First-principles data

Li2TiAs2 in P-3m1 by r2SCAN+rVV10 → calculated electronic band gap 0.00 eV